First-principles data

B3LYP-D4/C-PCM predicts that the second transition state in the aqueous cleavage of the Y-O bond of Y(OH)2(H2O)-OSi(OH)3 (a cluster model of a silicate of Y) by HF with H3O⁺ (3 further explicit waters, etchant at 1 mol/L, its parts already together, a path on which the metal first binds the new group; at this point: Y-O breaks) has a distance between the central Y and the leaving O of 3.068 Å and an imaginary frequency magnitude of 88 cm-1.